DFT results

* Ca2SnO4 (space group Pbam): HSE06 computed lowest direct bandgap 4.57 eV; vs measured: band gap 5.05 eV
* MnMgF5 (space group C2/c, monoclinic): r2SCAN+U computed lowest direct bandgap 1.31 eV
* PdSnS (space group P213): HSE06 computed lowest direct bandgap 0.71 eV, density ρ 7.38 g cm⁻³, formation energy with respect to competing phases 9 meV per atom
* Mg2TeSe (space group R3m, rhombohedral): HSE06 computed lowest direct bandgap 2.61 eV, computed Eg (with SOC) 2.32 eV
* Bi2LuO4Br (space group P4/mmm, tetragonal): HSE06 computed lowest direct bandgap 2.83 eV
* InGeSe (space group R-3m, rhombohedral): r2SCAN+rVV10 computed lowest direct bandgap 0.39 eV
* BeNa3H5 (space group I4/mcm, tetragonal): HSE06 computed lowest direct bandgap 5.63 eV
* alpha-gallium germanium telluride: HSE06 computed lowest direct bandgap 0.89 eV, computed Eg (with SOC) 0.80 eV
* SnAl2O4 (space group Ama2, orthorhombic): HSE06 computed lowest direct bandgap 4.68 eV, computed Eg (with SOC) 4.66 eV
* Bi3SbS6 (space group P2_1/m, monoclinic): HSE06 computed lowest direct bandgap 1.63 eV
* Ag2SnSeS2 (space group Cmc21): HSE06 computed lowest direct bandgap 1.04 eV, computed Eg (with SOC) 1.03 eV
* Mg2BiO4 (space group Fd-3m, cubic): HSE06 computed lowest direct bandgap 1.29 eV
* ZnCd2S3 (space group Imm2, orthorhombic): HSE06 computed lowest direct bandgap 2.37 eV, computed Eg (with SOC) 2.35 eV
* In2BiSe4I (space group Pnma, orthorhombic): HSE06 computed lowest direct bandgap 2.19 eV
* rocksaline MoMgN2: HSE06 computed lowest direct bandgap 2.44 eV, density ρ 6.48 g cm⁻³, formation energy with respect to competing phases -234 meV per atom
* lithium cyanide (LiCN) (space group Pnma, orthorhombic): HSE06 computed lowest direct bandgap 7.31 eV
* CoK3Br5 (space group Pnma, orthorhombic): r2SCAN+U+rVV10 computed lowest direct bandgap 3.17 eV
* Zr2Ag3F14 (space group C2/m, monoclinic): HSE06 computed lowest direct bandgap 2.85 eV
* TlI (space group Fm-3m): HSE06 computed lowest direct bandgap 2.75 eV; vs measured: TlI (Cmcm): band gap 2.79 eV
* Na2BeCl4 (space group Pnma): HSE06 computed lowest direct bandgap 7.00 eV
* Ca5VO6 (space group C2/m): HSE06 computed lowest direct bandgap 3.23 eV, density ρ 3.68 g cm⁻³, formation energy with respect to competing phases 25 meV per atom
* Ba3Mn2O7 (space group I4/mmm): r2SCAN+U computed lowest direct bandgap 0.79 eV
* MgGeAs2 (space group I-42d): HSE06 computed lowest direct bandgap 1.51 eV
* Ba9Sc2Si6O24 (space group R-3): HSE06 computed lowest direct bandgap 6.42 eV, computed Eg (with SOC) 6.20 eV
* CaZrN2 (space group I41/amd): HSE06 computed lowest direct bandgap 0.94 eV
* barium thiosilicate (Ba2SiS4) (space group Pnma, orthorhombic): HSE06 computed lowest direct bandgap 4.10 eV, computed Eg (with SOC) 4.10 eV
* AlNaSi2O6 jadeite: HSE06 computed lowest direct bandgap 7.43 eV
* Cu2CdSnTe2Se2 (space group C2): HSE06 computed lowest direct bandgap 0.68 eV, computed Eg (with SOC) 0.54 eV
* NiSrH6 (space group R-3m, rhombohedral): r2SCAN computed lowest direct bandgap 3.04 eV
* AlSbSe3 (space group Pmc2_1, orthorhombic): HSE06+D3 computed lowest direct bandgap 2.17 eV, density ρ 5.14 g cm⁻³
* antiperovskite Mg3AsN (space group Pm-3m): HSE06 computed lowest direct bandgap 2.31 eV
* CuLiF2 (space group R-3m, rhombohedral): HSE06 computed lowest direct bandgap 4.66 eV